Computed values

crystal & system & theory & remark & result \\
\hline
splitting of RhCl(CO)$_{2}$* into RhCl(CO)* and CO* on the (111) face of rhodium with preadsorbed oxygen at 6.0 × 10¹⁴ cm⁻² & 1.01 nm² cell & r2SCAN+rVV10//rev-vdW-DF2 & the same calculation in rev-vdW-DF2 missed its lab check on clean surfaces' barriers; the barrier may be too high, as the path starts above the reactants' lowest state; the slab's lower magnetic state isn't used & E$_{TS}$ − E$_{IS}$, with the adsorbed reactant as initial state 0.27 eV; apparent activation barrier, referenced to the gas-phase reactant -2.68 eV; ΔE$_{TS}$ relative to the clean surface (gas-phase reference for both) 1.15 eV \\
decomposition of adsorbed SiH$_{2}$F$_{2}$ to adsorbed SiHF$_{2}$ and adsorbed H on the silicon-terminated (10$\bar{1}$1) face of hexagonal MoSi$_{2}$ & - & optB88-vdW//rev-vdW-DF2 & the same calculation in rev-vdW-DF2 missed its lab check; the saddle is mainly another motion than the bond's breaking & E$_{TS}$ − E$_{IS}$, with the adsorbed reactant as initial state 0.33 eV; apparent activation barrier, referenced to the gas-phase reactant 0.02 eV \\
decomposition of adsorbed AlH(CH$_{3}$)$_{2}$Cl to adsorbed AlH(CH$_{3}$)Cl and adsorbed CH$_{3}$ on Al/Ni-terminated NiAl(110) & - & optB88-vdW//rev-vdW-DF2 & the same calculation in rev-vdW-DF2 missed its lab check; an earlier saddle may be higher & E$_{TS}$ − E$_{IS}$, with the adsorbed reactant as initial state 0.53 eV \\
scission of surface-bound MoO(OH) into surface-bound MoO and OH on Mo(110) & - & r2SCAN+rVV10//rev-vdW-DF2 & the same calculation in rev-vdW-DF2 missed its lab check & E$_{TS}$ − E$_{IS}$, with the adsorbed reactant as initial state 0.50 eV \\